Calculated properties

monoclinic KNF₅ (C2/m, No. 12) / r2SCAN+rVV10 / formation enthalpy -1.20 eV atom⁻¹
hexagonal LaNiP (lanthanum nickel phosphide) (P6̄m2, No. 187) / r2SCAN / formation enthalpy -1.26 eV atom⁻¹
hexagonal SrVGe₃ (strontium vanadium germanide) (P6₃/mmc, No. 194) / r2SCAN / formation enthalpy -0.41 eV atom⁻¹
RhPt6Sb (P4/mmm) / r2SCAN / formation enthalpy -0.05 eV atom⁻¹
monoclinic K₂LiCuCl₆ (potassium lithium copper chloride) (P2₁/c, No. 14) / r2SCAN+rVV10 / formation enthalpy -1.57 eV atom⁻¹
orthorhombic MgTaB₄ (magnesium tantalum boride) (Immm, No. 71) / r2SCAN / formation enthalpy -0.51 eV atom⁻¹
cubic Ti₃PSe₃ (I4₁32, No. 214) / r2SCAN / formation enthalpy -1.33 eV atom⁻¹
Gd2AlSiI2 (P3m1) / r2SCAN+rVV10 / formation enthalpy -1.13 eV atom⁻¹
orthorhombic Ba₂MnO₄ (barium manganese oxide) (Pna2₁, No. 33) / r2SCAN+U / formation enthalpy -2.56 eV atom⁻¹
monoclinic LiDyP₄O₁₂ (C2/c, No. 15) / r2SCAN / formation enthalpy -2.68 eV atom⁻¹
tetragonal CrMn₂SbN (P4/mmm, No. 123) / r2SCAN / formation enthalpy -0.36 eV atom⁻¹
orthorhombic Cu₂NiS₃ (copper nickel sulfide) (Imm2, No. 44) / r2SCAN / formation enthalpy -0.34 eV atom⁻¹
tetragonal Sc₂Pt₉Sb (scandium platinum antimonide) (P4/mmm, No. 123) / r2SCAN / formation enthalpy -0.82 eV atom⁻¹
rhombohedral Y-Sc-Cu-Ga compound YSc₂Cu₂Ga₂ (R3̄m, No. 166) / r2SCAN / formation enthalpy -0.47 eV atom⁻¹
orthorhombic YbAsS (Pnma, No. 62) / r2SCAN / formation enthalpy -1.54 eV atom⁻¹
trigonal Lu₃BiSe₂ (lutetium bismuth selenide) (P3̄m1, No. 164) / r2SCAN / formation enthalpy -1.45 eV atom⁻¹